DFT results

the decomposition of chemisorbed or physisorbed AlH(CH<sub>3</sub>)F to surface-bound Al(CH<sub>3</sub>)F and H on Al/Ir-terminated IrAl(110) was studied in harmonic transition-state theory on RPBE//rev-vdW-DF2 (remark: a bond is so stretched that an adsorbate may be little more than its pieces; no saddle was found on the path), where its decadic logarithm of the forward rate coefficient in s⁻¹ at 200 °C equals 11.6, its decadic logarithm of the forward rate coefficient in s⁻¹ at 300 °C equals 12.0 and its decadic logarithm of the forward rate coefficient in s⁻¹ at 400 °C equals 12.3.
Within harmonic transition-state theory on rev-vdW-DF2, the decomposition of chemisorbed or physisorbed CH<sub>3</sub>N(CH<sub>2</sub>)CH<sub>2</sub>CHN(C)CH<sub>3</sub> to surface-bound CH<sub>3</sub>N(C)CHCH<sub>2</sub>N(CH<sub>2</sub>)CH<sub>2</sub> and H on Al/Co-terminated CoAl(110) (remark: this method missed its lab check on barriers) is found to have a decadic logarithm of the forward rate coefficient in s⁻¹ at 200 °C of 7.5, a decadic logarithm of the forward rate coefficient in s⁻¹ at 300 °C of 8.5, a decadic logarithm of the forward rate coefficient in s⁻¹ at 400 °C of 9.2 and a common logarithm of the rate constant of the back reaction in s⁻¹ per site, at 300 °C and unit coverages of 5.2.
Within harmonic transition-state theory on RPBE//rev-vdW-DF2, Ru(CH<sub>2</sub>CHCHCH<sub>2</sub>)(CO)<sub>2</sub>* dissociation into Ru(CO)<sub>2</sub>* and CH<sub>2</sub>CHCHCH<sub>2</sub>* on Ru(0001) (remark: the saddle has no imaginary mode on a rigid slab) is found to have a decadic logarithm of the forward rate coefficient in s⁻¹ at 200 °C of 6.8, a decadic logarithm of the forward rate coefficient in s⁻¹ at 300 °C of 7.9, a decadic logarithm of the forward rate coefficient in s⁻¹ at 400 °C of 8.6 and a common logarithm of the rate constant of the back reaction in s⁻¹ per site, at 300 °C and unit coverages of 9.2.
Within harmonic transition-state theory on r²SCAN+rVV10//rev-vdW-DF2, the CH<sub>3</sub>CH(CH<sub>3</sub>)CH<sub>3</sub>* ⟶ CH<sub>3</sub>C(CH<sub>3</sub>)CH<sub>3</sub>* + H* dissociation on the mixed Ru/Si-terminated (110) facet of RuSi (CsCl type) (remark: the same calculation in rev-vdW-DF2 missed its lab check on barriers) is found to have a decadic logarithm of the forward rate coefficient in s⁻¹ at 200 °C of -0.8, a decadic logarithm of the forward rate coefficient in s⁻¹ at 300 °C of 1.4, a decadic logarithm of the forward rate coefficient in s⁻¹ at 400 °C of 3.1, a common logarithm of the rate constant of the back reaction in s⁻¹ per site, at 300 °C and unit coverages of 7.6 and a log10 γ at 300 °C, γ = reaction probability per gas-surface collision of -9.3.
Within harmonic transition-state theory on rev-vdW-DF2, the decomposition of chemisorbed or physisorbed SiHI<sub>3</sub> to surface-bound SiHI<sub>2</sub> and I on Co/Si-terminated CoSi(100) (remark: this method missed its lab check on barriers; an adsorbate has partly split; the barrier may be too low, as DFT didn't follow the whole path; it probably has a faster way to split) is found to have a decadic logarithm of the forward rate coefficient in s⁻¹ at 200 °C of 9.7, a decadic logarithm of the forward rate coefficient in s⁻¹ at 300 °C of 10.2 and a decadic logarithm of the forward rate coefficient in s⁻¹ at 400 °C of 10.5.
Si<sub>3</sub>H<sub>8</sub>* → SiH<sub>3</sub>SiH<sub>2</sub>SiH<sub>2</sub>* + H* on the Mo/Si-terminated (110) surface of tetragonal MoSi<sub>2</sub> was studied in harmonic transition-state theory on rev-vdW-DF2 (remark: this method missed its lab check on barriers; an adsorbate has partly split; it probably has a faster way to split), where its decadic logarithm of the forward rate coefficient in s⁻¹ at 200 °C equals 3.9, its decadic logarithm of the forward rate coefficient in s⁻¹ at 300 °C equals 5.6 and its decadic logarithm of the forward rate coefficient in s⁻¹ at 400 °C equals 6.8.
Within harmonic transition-state theory on optB88-vdW//rev-vdW-DF2, the formation of C* and CCCCC* from open-chain C6* on the Si-terminated NiSi<sub>2</sub>(111) slab (chain-C6: a chain of bare carbon atoms) (remark: the same calculation in rev-vdW-DF2 missed its lab check on barriers; the surface itself rearranges; no saddle, and the path may rise further) is found to have a decadic logarithm of the forward rate coefficient in s⁻¹ at 200 °C of -4.4, a decadic logarithm of the forward rate coefficient in s⁻¹ at 300 °C of -0.8, a decadic logarithm of the forward rate coefficient in s⁻¹ at 400 °C of 1.6 and a common logarithm of the rate constant of the back reaction in s⁻¹ per site, at 300 °C and unit coverages of 13.1.
Within harmonic transition-state theory on r²SCAN+rVV10//rev-vdW-DF2, the reaction Ti(CH2)Cl3* → TiCl3* + CH2* on Al-terminated Al3Ti(110) (remark: the same calculation in rev-vdW-DF2 missed its lab check on barriers) is found to have a decadic logarithm of the forward rate coefficient in s⁻¹ at 200 °C of 5.5, a decadic logarithm of the forward rate coefficient in s⁻¹ at 300 °C of 6.9 and a decadic logarithm of the forward rate coefficient in s⁻¹ at 400 °C of 7.9.
the reaction (MeCp)* + O* → cyclo[C(CH2)CHCHCHCH]* + OH* on Rh(111) was studied in harmonic transition-state theory on r²SCAN+rVV10//rev-vdW-DF2 (remark: the same calculation in rev-vdW-DF2 missed its lab check on barriers; the barrier may be too low, as DFT didn't follow the whole path; the slab's lower magnetic state isn't used), where its log10 of the forward rate constant in site⁻¹ s⁻¹ at 200 °C and unit coverages equals 1.6, its log10 of the forward rate constant in site⁻¹ s⁻¹ at 300 °C and unit coverages equals 3.6, its log10 of the forward rate constant in site⁻¹ s⁻¹ at 400 °C and unit coverages equals 4.9 and its common logarithm of the rate constant of the back reaction in s⁻¹ per site, at 300 °C and unit coverages equals 1.4.
Within harmonic transition-state theory on rev-vdW-DF2, the reaction CCN* → CN* + C* on Al-terminated Al3Ta(110) (remark: this method missed its lab check on barriers; the saddle has no imaginary mode on a rigid slab; the barrier may be too low, as DFT didn't follow the whole path) is found to have a decadic logarithm of the forward rate coefficient in s⁻¹ at 200 °C of -8.7, a decadic logarithm of the forward rate coefficient in s⁻¹ at 300 °C of -5.0, a decadic logarithm of the forward rate coefficient in s⁻¹ at 400 °C of -2.3 and a common logarithm of the rate constant of the back reaction in s⁻¹ per site, at 300 °C and unit coverages of 5.8.
the reaction Pt(CH3)2(cod)* → Pt(CH2)(CH3)(cod)* + H* on Si-terminated PtSi(011) (axes b < a < c) (cod: 1,5-cyclooctadiene) was studied in harmonic transition-state theory on optB88-vdW//rev-vdW-DF2 (remark: the same calculation in rev-vdW-DF2 missed its lab check on barriers; it probably has a faster way to split), where its decadic logarithm of the forward rate coefficient in s⁻¹ at 200 °C equals 1.1, its decadic logarithm of the forward rate coefficient in s⁻¹ at 300 °C equals 3.1, its decadic logarithm of the forward rate coefficient in s⁻¹ at 400 °C equals 4.6, its common logarithm of the rate constant of the back reaction in s⁻¹ per site, at 300 °C and unit coverages equals -2.9 and its log10 γ at 300 °C, γ = reaction probability per gas-surface collision equals 0.0.
Within harmonic transition-state theory on r²SCAN+rVV10//rev-vdW-DF2, the reaction SiH3I* → SiH2I* + H* on Si-terminated CoSi2(111) (remark: the same calculation in rev-vdW-DF2 missed its lab check on barriers; the saddle is mainly another motion than the bond's breaking) is found to have a decadic logarithm of the forward rate coefficient in s⁻¹ at 200 °C of 10.2, a decadic logarithm of the forward rate coefficient in s⁻¹ at 300 °C of 10.6, a decadic logarithm of the forward rate coefficient in s⁻¹ at 400 °C of 10.8, a common logarithm of the rate constant of the back reaction in s⁻¹ per site, at 300 °C and unit coverages of -0.6 and a log10 γ at 300 °C, γ = reaction probability per gas-surface collision of -1.8.
the reaction SiF2CH3* → SiFCH3* + F* on W(110) was studied in harmonic transition-state theory on rev-vdW-DF2 (remark: this method missed its lab check on barriers), where its decadic logarithm of the forward rate coefficient in s⁻¹ at 200 °C equals 7.5, its decadic logarithm of the forward rate coefficient in s⁻¹ at 300 °C equals 8.4, its decadic logarithm of the forward rate coefficient in s⁻¹ at 400 °C equals 9.1 and its common logarithm of the rate constant of the back reaction in s⁻¹ per site, at 300 °C and unit coverages equals 9.3.
the elementary step CH<sub>2</sub>CHCHCHO* + * → CH<sub>2</sub>CHCHCO* + H* on Ir(211) was studied in harmonic transition-state theory on optB88-vdW//rev-vdW-DF2 (remark: the same calculation in rev-vdW-DF2 missed its lab check on barriers), where its decadic logarithm of the forward rate coefficient in s⁻¹ at 200 °C equals 6.0, its decadic logarithm of the forward rate coefficient in s⁻¹ at 300 °C equals 7.2, its decadic logarithm of the forward rate coefficient in s⁻¹ at 400 °C equals 8.1 and its common logarithm of the rate constant of the back reaction in s⁻¹ per site, at 300 °C and unit coverages equals 5.8.
the reaction N2H4* + F* → NH2NH* + HF* on Mo(110) was studied in harmonic transition-state theory on rev-vdW-DF2 (remark: this method missed its lab check on barriers; a lower minimum lies just before the saddle), where its log10 of the forward rate constant in site⁻¹ s⁻¹ at 200 °C and unit coverages equals 5.3, its log10 of the forward rate constant in site⁻¹ s⁻¹ at 300 °C and unit coverages equals 6.5 and its log10 of the forward rate constant in site⁻¹ s⁻¹ at 400 °C and unit coverages equals 7.4.
Within harmonic transition-state theory on rev-vdW-DF2, the reaction AlH3* + ScCl3* → AlH3Cl* + ScCl2* on Al/Sc-terminated Al3Sc(111) (remark: this method missed its lab check on barriers; the saddle is only one stage's, and another may be higher; DFT didn't follow the whole path) is found to have a log10 of the forward rate constant in site⁻¹ s⁻¹ at 200 °C and unit coverages of 1.9, a log10 of the forward rate constant in site⁻¹ s⁻¹ at 300 °C and unit coverages of 4.0 and a log10 of the forward rate constant in site⁻¹ s⁻¹ at 400 °C and unit coverages of 5.5.